First-principles data

- monoclinic Hf4FeCuP2 [Pm], uniaxial strain ∥ [001]: +3%: DFT (r2SCAN) average DOS within approximately ±0.2 eV of the Fermi level 0.554 states/eV per atom, ΔE vs. the undeformed cell 8.196 meV per atom, uniaxial normal stress (compression negative) 5.429 GPa
- rhombohedral CuMoF6 [R-3]: DFT-PBEsol average DOS within approximately ±0.2 eV of the Fermi level 0.747 states/eV per atom, spin polarization around the Fermi energy 100 %
- trigonal AgNiIn2 [P3m1], external pressure of 12 GPa: DFT (r2SCAN) (remark: doubtful: the k-mesh, or the interpolation on it, may be too coarse) average DOS within approximately ±0.2 eV of the Fermi level 0.432 states/eV per atom, average v_F 6.522 10⁵ m/s
- tetragonal Ti4Mo [I4/m], uniaxial strain ∥ [100]: +1.5%: DFT (r2SCAN) average DOS within approximately ±0.2 eV of the Fermi level 1.438 states/eV per atom, ΔE vs. the undeformed cell -0.115 meV per atom, uniaxial normal stress (compression negative) 0.838 GPa
- TiIrCoRu [F-43m]: DFT (LDA) average DOS within approximately ±0.2 eV of the Fermi level 2.127 states/eV per atom, average v_F 1.532 10⁵ m/s, spin polarization around the Fermi energy -30.33 %, highest spin magnetic moment among all atomic sites 1.150 Bohr magnetons
- Ti [P6/mmm], +3.6% shear strain between [11-20] and [1-100]: DFT-PBEsol average DOS within approximately ±0.2 eV of the Fermi level 1.001 states/eV per atom, average v_F 2.233 10⁵ m/s, ΔE vs. the undeformed cell 3.862 meV per atom, shear component of the stress tensor 2.075 GPa
- trigonal Hf2MoSe3Te3 [P3m1]: r2SCAN+rVV10 average DOS within approximately ±0.2 eV of the Fermi level 0.287 states/eV per atom
- Nb2NiBi [P21/m], +1% biaxial strain in the (010) plane: hybrid DFT (HSE06) average DOS within approximately ±0.2 eV of the Fermi level 0.545 states/eV per atom, ΔE vs. the undeformed cell 1.184 meV per atom, mean biaxial stress (tension positive) 0.978 GPa